Relaxed structures from a DFT study of interstitial C at the C core of the 90° Shockley partial in SiC (F-43m)

They can include metastable forms and reference structures, such as a clean host or a free molecule. Learned potentials proposed many of the starting structures, and made any amorphous part.

The defect in the perfect supercell (C289Si288, charge +1, net moment 1 μB), relaxed in r2SCAN:
577
Lattice="16.0065 -15.0911 0 16.0065 15.0911 0 0 0 12.3218" pbc="T T T"
C 16.007 -13.206 0.002
Si 17.786 -12.576 0
C 12.449 -10.691 0.002
C 17.785 -10.691 -0.001
Si 14.227 -10.062 0.001
C 8.893 -8.173 0.002
C 14.226 -8.177 -0.001
Si 10.671 -7.546 0.001
C 10.671 -5.66 0
C 26.142 -5.282 0
Si 7.119 -5.03 0.001
Si 12.448 -5.033 -0.001
C 28.455 -3.174 0.021
C 7.117 -3.144 0.001
C 23.108 -3.136 0
Si 3.566 -2.512 0.003
Si 8.895 -2.518 -0.001
Si 24.871 -2.475 0.008
C 3.561 -0.627 0.001
C 19.56 -0.627 -0.001
C 24.888 -0.604 0.004
C 30.235 -0.631 0.007
Si 0.005 0.001 0.004
Si 5.339 0.001 -0.001
Si 21.335 0.006 0.001
Si 26.674 0.007 0.006
C 21.34 1.891 0.002
C 26.676 1.889 0.004
Si 17.786 2.514 0
Si 23.116 2.525 0.003
Si 28.456 2.517 0.003
C 17.788 4.401 0.001
C 23.12 4.408 0.003
Si 19.567 5.032 0.002
Si 24.899 5.034 0.002
C 14.24 6.909 0
C 19.568 6.918 0.003
Si 16.024 7.543 0.003
Si 21.347 7.548 0.003
C 11.209 9.052 0
C 16.032 9.432 0.009
C 21.348 9.434 0.003
Si 17.809 10.063 0.005
C 17.794 11.949 0.005
Si 14.245 12.582 0.012
Si 12.728 10.062 0.055
Si 15.119 -12.575 1.542
C 15.117 -10.691 1.541
C 20.456 -10.686 1.536
Si 11.56 -10.059 1.542
Si 16.895 -10.062 1.539
C 11.56 -8.175 1.541
C 16.894 -8.176 1.538
C 22.241 -8.166 1.528
Si 8.006 -7.543 1.542
Si 13.338 -7.547 1.54
Si 18.669 -7.546 1.536
C 8.006 -5.658 1.542
C 13.336 -5.662 1.539
C 18.662 -5.66 1.538
Si 9.783 -5.031 1.54
Si 15.113 -5.033 1.538
Si 20.431 -5.027 1.538
C 4.452 -3.142 1.543
C 9.783 -3.145 1.54
C 15.115 -3.148 1.537
C 20.444 -3.141 1.539
Si 6.23 -2.514 1.541
Si 11.561 -2.52 1.538
Si 16.891 -2.517 1.537
Si 22.216 -2.504 1.545
C 0.895 -0.626 1.544
C 6.228 -0.627 1.54
C 11.562 -0.633 1.538
C 16.895 -0.631 1.538
C 22.226 -0.621 1.543
C 27.567 -0.623 1.546
Si 2.674 0.003 1.542
Si 8.006 -0.003 1.538
Si 13.341 -0.01 1.538
Si 18.671 0.001 1.539
Si 23.998 0.022 1.548
Si 29.347 0.006 1.547
C 2.671 1.889 1.54
C 8.005 1.886 1.537
C 13.344 1.876 1.538
C 18.674 1.887 1.54
C 24.005 1.9 1.544
C 29.346 1.888 1.544
Si 4.449 2.517 1.539
Si 9.784 2.505 1.535
Si 15.121 2.508 1.538
Si 20.451 2.519 1.542
Si 25.787 2.522 1.544
C 9.787 4.397 1.533
C 15.123 4.396 1.54
C 20.454 4.404 1.542
C 25.788 4.405 1.543
Si 6.227 5.033 1.535
Si 16.903 5.027 1.542
Si 22.232 5.036 1.543
C 16.905 6.915 1.545
C 22.233 6.92 1.543
Si 18.685 7.547 1.544
Si 8.014 7.555 1.535
C 18.688 9.433 1.548
Si 20.465 10.063 1.544
Si 16.913 12.582 1.547
C 23.948 -5.642 1.559
C 25.751 -3.028 1.595
Si 27.566 -2.502 1.564
Si 11.58 4.979 1.55
C 11.597 6.865 1.56
Si 13.38 7.525 1.557
C 13.45 9.42 1.617
Si 15.198 10.064 1.582
C 15.134 11.948 1.552
Si 25.634 -4.857 1.7
C 16.008 -13.204 3.082
Si 17.787 -12.575 3.081
C 12.45 -10.689 3.082
C 17.786 -10.689 3.079
Si 14.228 -10.061 3.081
Si 19.564 -10.06 3.077
C 8.894 -8.172 3.082
C 14.227 -8.176 3.08
C 19.564 -8.174 3.075
Si 10.672 -7.545 3.081
Si 16.003 -7.547 3.078
Si 21.339 -7.543 3.074
C 10.671 -5.66 3.08
C 16 -5.662 3.078
C 21.316 -5.655 3.083
Si 7.12 -5.029 3.083
Si 12.448 -5.033 3.079
Si 17.774 -5.031 3.078
Si 23.073 -5.015 3.105
C 7.117 -3.143 3.081
C 12.449 -3.147 3.078
C 17.779 -3.145 3.077
C 23.105 -3.127 3.091
C 28.46 -3.139 3.091
Si 3.567 -2.512 3.084
Si 8.895 -2.516 3.08
Si 14.227 -2.52 3.078
Si 19.553 -2.511 3.079
Si 24.867 -2.446 3.127
C 3.561 -0.626 3.082
C 8.895 -0.629 3.079
C 14.229 -0.634 3.078
C 19.559 -0.626 3.079
C 24.883 -0.584 3.103
C 30.237 -0.627 3.086
Si 0.004 0.003 3.085
Si 5.34 0.002 3.08
Si 10.673 -0.006 3.078
Si 16.006 -0.004 3.078
Si 21.334 0.008 3.083
Si 26.674 0.013 3.09
C 5.338 1.889 3.079
C 10.675 1.883 3.077
C 16.009 1.883 3.079
C 21.34 1.892 3.082
C 26.677 1.894 3.085
Si 7.116 2.515 3.077
Si 12.457 2.497 3.081
Si 17.787 2.514 3.08
Si 23.116 2.527 3.085
Si 28.457 2.519 3.084
C 7.118 4.405 3.074
C 12.464 4.382 3.087
C 17.789 4.401 3.081
C 23.12 4.409 3.083
Si 8.895 5.029 3.074
Si 14.242 5.017 3.085
Si 19.567 5.032 3.083
Si 24.899 5.035 3.083
C 8.897 6.923 3.07
C 14.248 6.904 3.094
C 19.569 6.918 3.084
Si 10.669 7.547 3.063
Si 16.029 7.54 3.092
Si 21.348 7.549 3.084
C 16.05 9.428 3.112
C 21.349 9.434 3.085
C 10.668 9.455 3.056
Si 12.469 10.073 3.093
Si 17.816 10.062 3.097
C 17.796 11.949 3.088
Si 14.238 12.581 3.09
Si 15.118 -12.576 4.623
C 15.117 -10.691 4.621
C 20.454 -10.688 4.617
Si 11.56 -10.059 4.623
Si 16.895 -10.062 4.619
C 11.56 -8.175 4.622
C 16.894 -8.176 4.618
C 22.231 -8.171 4.613
Si 8.006 -7.543 4.623
Si 13.337 -7.547 4.62
Si 18.669 -7.546 4.617
Si 24.007 -7.543 4.614
C 8.007 -5.658 4.622
C 13.335 -5.662 4.619
C 18.661 -5.659 4.618
C 24.003 -5.652 4.616
Si 9.784 -5.031 4.621
Si 15.111 -5.034 4.617
Si 20.431 -5.026 4.622
Si 25.781 -5.017 4.631
C 4.452 -3.142 4.625
C 9.784 -3.145 4.62
C 15.114 -3.149 4.617
C 20.44 -3.139 4.621
C 25.781 -3.13 4.631
Si 6.23 -2.514 4.622
Si 11.561 -2.519 4.619
Si 16.889 -2.517 4.617
Si 22.212 -2.501 4.628
Si 27.565 -2.507 4.632
C 0.892 -0.629 4.624
C 6.228 -0.627 4.62
C 11.562 -0.632 4.618
C 16.894 -0.631 4.617
C 22.222 -0.617 4.626
C 27.564 -0.625 4.627
Si 2.671 0.001 4.622
Si 8.006 0 4.619
Si 13.342 -0.009 4.619
Si 18.67 0.002 4.619
Si 23.995 0.028 4.637
Si 29.346 0.003 4.626
C 2.67 1.887 4.621
C 8.006 1.888 4.617
C 13.345 1.877 4.619
C 18.675 1.887 4.62
C 24.003 1.905 4.63
C 29.345 1.886 4.624
Si 4.448 2.516 4.619
Si 9.785 2.512 4.616
Si 15.123 2.507 4.62
Si 20.451 2.52 4.622
Si 25.786 2.523 4.626
C 9.786 4.403 4.613
C 15.127 4.394 4.623
C 20.455 4.405 4.622
C 25.788 4.405 4.624
Si 6.225 5.031 4.616
Si 11.565 5.028 4.614
Si 16.905 5.026 4.624
Si 22.232 5.037 4.623
C 11.563 6.924 4.605
C 16.908 6.912 4.629
C 22.235 6.921 4.623
Si 13.347 7.543 4.623
Si 18.686 7.545 4.627
C 13.342 9.431 4.632
C 18.692 9.432 4.634
Si 15.13 10.06 4.633
Si 20.466 10.063 4.628
C 15.122 11.946 4.628
Si 16.903 12.577 4.626
C 16.007 -13.206 6.163
Si 17.785 -12.577 6.161
C 12.449 -10.691 6.163
C 17.785 -10.691 6.16
Si 14.227 -10.062 6.161
Si 19.562 -10.061 6.158
C 8.894 -8.173 6.163
C 14.226 -8.177 6.16
C 19.56 -8.174 6.156
Si 10.672 -7.546 6.162
Si 16.002 -7.548 6.158
Si 21.335 -7.544 6.154
C 10.671 -5.66 6.161
C 15.996 -5.663 6.157
C 21.33 -5.656 6.154
Si 7.121 -5.029 6.163
Si 12.448 -5.034 6.159
Si 17.768 -5.031 6.155
Si 23.105 -5.023 6.154
C 7.118 -3.143 6.162
C 12.449 -3.148 6.159
C 17.776 -3.145 6.157
C 23.11 -3.137 6.16
C 28.455 -3.145 6.17
Si 3.562 -2.514 6.164
Si 8.896 -2.516 6.16
Si 14.227 -2.522 6.157
Si 19.549 -2.51 6.158
Si 24.886 -2.504 6.168
C 3.559 -0.628 6.162
C 8.895 -0.629 6.159
C 14.231 -0.638 6.156
C 19.556 -0.625 6.16
C 24.891 -0.619 6.167
C 30.234 -0.63 6.166
Si 0.002 0 6.164
Si 5.338 0 6.161
Si 10.673 -0.004 6.157
Si 16.007 -0.006 6.158
Si 21.331 0.011 6.162
Si 26.673 0.005 6.168
C 5.337 1.887 6.159
C 10.674 1.885 6.155
C 16.011 1.88 6.158
C 21.338 1.894 6.163
C 26.676 1.888 6.165
Si 7.115 2.514 6.157
Si 12.454 2.507 6.154
Si 17.788 2.513 6.16
Si 23.114 2.53 6.166
Si 28.455 2.516 6.164
C 7.115 4.403 6.156
C 12.455 4.399 6.151
C 17.792 4.398 6.161
C 23.119 4.411 6.165
Si 8.893 5.028 6.154
Si 14.235 5.025 6.158
Si 19.569 5.031 6.163
Si 24.899 5.035 6.164
C 8.893 6.919 6.152
C 14.233 6.914 6.161
C 19.572 6.917 6.165
Si 10.672 7.543 6.151
Si 16.015 7.542 6.164
Si 21.349 7.548 6.164
C 10.67 9.433 6.161
C 16.011 9.429 6.171
C 21.352 9.434 6.165
Si 12.453 10.062 6.171
Si 17.794 10.061 6.168
C 17.788 11.946 6.166
Si 14.23 12.576 6.168
Si 15.117 -12.578 7.703
C 15.116 -10.693 7.702
C 20.452 -10.69 7.698
Si 11.56 -10.061 7.703
Si 16.893 -10.063 7.7
C 11.56 -8.176 7.702
C 16.891 -8.178 7.698
C 22.227 -8.174 7.694
Si 8.006 -7.544 7.704
Si 13.337 -7.548 7.701
Si 18.666 -7.547 7.696
Si 24.002 -7.547 7.689
C 8.007 -5.658 7.703
C 13.335 -5.663 7.7
C 18.654 -5.661 7.691
C 23.994 -5.657 7.69
Si 9.784 -5.032 7.702
Si 15.111 -5.035 7.698
Si 20.421 -5.027 7.684
Si 25.774 -5.028 7.691
C 4.45 -3.143 7.703
C 9.783 -3.145 7.7
C 15.114 -3.149 7.698
C 20.438 -3.14 7.695
C 25.779 -3.14 7.705
Si 6.229 -2.515 7.702
Si 11.561 -2.52 7.698
Si 16.889 -2.517 7.698
Si 22.21 -2.503 7.693
Si 27.563 -2.513 7.708
C 0.889 -0.631 7.705
C 6.227 -0.628 7.701
C 11.562 -0.634 7.697
C 16.894 -0.632 7.699
C 22.222 -0.619 7.7
C 27.563 -0.63 7.708
Si 2.67 0 7.702
Si 8.005 -0.002 7.699
Si 13.342 -0.012 7.694
Si 18.669 0.001 7.701
Si 23.997 0.018 7.699
Si 29.345 0 7.706
C 2.668 1.885 7.701
C 8.005 1.886 7.697
C 13.346 1.871 7.688
C 18.674 1.887 7.702
C 24.004 1.898 7.703
C 29.344 1.884 7.705
Si 4.446 2.514 7.699
Si 9.784 2.509 7.695
Si 15.123 2.505 7.695
Si 20.45 2.52 7.703
Si 25.786 2.519 7.705
C 9.785 4.399 7.693
C 15.127 4.393 7.693
C 20.454 4.404 7.704
C 25.788 4.403 7.704
Si 6.222 5.029 7.695
Si 11.566 5.019 7.69
Si 16.904 5.025 7.699
Si 22.232 5.037 7.705
C 11.563 6.914 7.69
C 16.907 6.912 7.7
C 22.234 6.921 7.705
Si 13.345 7.539 7.699
Si 18.685 7.545 7.702
C 13.333 9.428 7.717
C 18.686 9.431 7.703
Si 15.122 10.059 7.708
Si 20.463 10.062 7.703
C 15.117 11.944 7.709
Si 16.9 12.575 7.706
C 16.005 -13.208 9.243
Si 17.784 -12.578 9.241
C 12.449 -10.692 9.243
C 17.783 -10.692 9.24
Si 14.227 -10.063 9.242
Si 19.559 -10.064 9.238
C 8.894 -8.173 9.244
C 14.226 -8.178 9.241
C 19.556 -8.178 9.237
Si 10.672 -7.546 9.242
Si 16.002 -7.549 9.239
Si 21.328 -7.547 9.232
C 10.671 -5.661 9.242
C 15.999 -5.663 9.238
C 21.294 -5.66 9.218
Si 7.119 -5.03 9.243
Si 12.448 -5.034 9.24
Si 17.772 -5.032 9.236
Si 23.044 -5.024 9.194
C 7.117 -3.144 9.242
C 12.449 -3.148 9.239
C 17.778 -3.146 9.238
C 23.099 -3.135 9.23
Si 3.563 -2.514 9.243
Si 8.895 -2.518 9.24
Si 14.226 -2.521 9.238
Si 19.552 -2.512 9.238
Si 24.868 -2.476 9.216
C 3.559 -0.628 9.242
C 8.894 -0.632 9.239
C 14.229 -0.636 9.237
C 19.559 -0.627 9.24
C 24.886 -0.606 9.238
C 30.233 -0.633 9.247
Si 0.001 -0.001 9.245
Si 5.338 -0.001 9.241
Si 10.673 -0.009 9.237
Si 16.006 -0.005 9.239
Si 21.334 0.007 9.241
Si 26.674 0.002 9.247
C 5.336 1.886 9.239
C 10.675 1.877 9.234
C 16.009 1.882 9.238
C 21.339 1.891 9.243
C 26.676 1.885 9.247
Si 7.114 2.511 9.237
Si 12.46 2.486 9.225
Si 17.786 2.514 9.241
Si 23.116 2.525 9.244
Si 28.455 2.514 9.245
C 7.114 4.4 9.236
C 12.469 4.363 9.21
C 17.788 4.4 9.242
C 23.12 4.407 9.244
Si 8.892 5.02 9.232
Si 14.241 5.013 9.23
Si 19.567 5.032 9.243
Si 24.899 5.033 9.244
C 8.889 6.912 9.23
C 14.247 6.903 9.228
C 19.569 6.918 9.244
Si 10.666 7.523 9.228
Si 16.024 7.538 9.237
Si 21.347 7.548 9.244
C 16.031 9.426 9.235
C 21.348 9.434 9.244
Si 17.805 10.061 9.241
C 17.79 11.947 9.245
Si 14.231 12.575 9.248
C 28.452 -3.15 9.252
C 10.648 9.428 9.266
Si 12.447 10.063 9.259
Si 25.573 -4.943 10.622
C 23.888 -5.662 10.726
Si 11.585 4.954 10.741
C 11.609 6.817 10.705
Si 15.117 -12.578 10.783
C 15.116 -10.693 10.782
C 20.451 -10.691 10.778
Si 11.56 -10.061 10.783
Si 16.893 -10.063 10.78
C 11.56 -8.176 10.783
C 16.892 -8.178 10.78
C 22.225 -8.177 10.775
Si 8.005 -7.544 10.784
Si 13.337 -7.548 10.781
Si 18.667 -7.548 10.778
Si 23.997 -7.549 10.757
C 8.006 -5.659 10.783
C 13.336 -5.662 10.78
C 18.66 -5.661 10.777
Si 9.783 -5.032 10.782
Si 15.112 -5.034 10.779
Si 20.428 -5.028 10.773
C 4.451 -3.143 10.784
C 9.783 -3.146 10.781
C 15.115 -3.148 10.779
C 20.443 -3.142 10.778
C 25.752 -3.092 10.763
Si 6.229 -2.515 10.782
Si 11.561 -2.52 10.779
Si 16.891 -2.517 10.779
Si 22.215 -2.506 10.776
Si 27.561 -2.528 10.786
C 0.891 -0.629 10.785
C 6.226 -0.629 10.781
C 11.562 -0.634 10.778
C 16.894 -0.631 10.779
C 22.225 -0.623 10.782
C 27.562 -0.641 10.793
Si 2.671 0.001 10.783
Si 8.005 -0.005 10.779
Si 13.341 -0.011 10.777
Si 18.67 0.001 10.781
Si 23.998 0.018 10.783
Si 29.343 -0.003 10.787
C 2.668 1.886 10.782
C 8.004 1.882 10.777
C 13.344 1.874 10.774
C 18.674 1.887 10.782
C 24.005 1.897 10.784
C 29.343 1.882 10.786
Si 4.446 2.514 10.779
Si 9.783 2.498 10.774
Si 15.121 2.506 10.778
Si 20.451 2.519 10.783
Si 25.786 2.52 10.785
C 9.787 4.386 10.77
C 15.123 4.395 10.778
C 20.454 4.404 10.784
C 25.788 4.403 10.784
Si 6.22 5.027 10.774
Si 16.902 5.027 10.781
Si 22.232 5.035 10.784
C 16.904 6.915 10.783
C 22.233 6.92 10.784
Si 13.373 7.514 10.765
Si 18.684 7.546 10.784
C 13.401 9.415 10.762
C 18.686 9.432 10.784
Si 15.173 10.06 10.772
Si 20.463 10.062 10.784
C 15.124 11.945 10.789
Si 16.907 12.579 10.786
Si 19.562 -10.062 12.319
C 19.56 -8.175 12.318
Si 16.003 -7.548 12.32
Si 21.334 -7.545 12.315
C 16 -5.662 12.319
C 21.315 -5.657 12.317
Si 17.774 -5.031 12.319
Si 23.072 -5.018 12.313
C 12.449 -3.147 12.32
C 17.78 -3.145 12.319
Si 14.227 -2.521 12.319
Si 19.554 -2.513 12.32
C 8.894 -0.631 12.32
C 14.229 -0.635 12.319
Si 10.673 -0.009 12.319
Si 16.006 -0.004 12.319
C 5.338 1.888 12.32
C 10.674 1.878 12.317
C 16.008 1.883 12.32
Si 7.116 2.511 12.318
Si 12.457 2.493 12.317
C 7.117 4.403 12.315
C 12.459 4.379 12.313
Si 8.893 5.013 12.31
Si 14.238 5.016 12.319
C 8.921 6.929 12.301
Si 10.763 7.284 12.267
